Compound  Space group  Theory  Result
AlRu3Mn2  Cmmm  DFT-r2SCAN  elastic constant (C11) 393 GPa; elastic constant (C12) 79.5 GPa; elastic constant (C13) 162 GPa; elastic constant (C22) 395 GPa; elastic constant (C23) 159 GPa; elastic constant (C33) 320 GPa
Sr(N3)F  P21/m  DFT-r2SCAN  elastic constant (C46) 2.6 GPa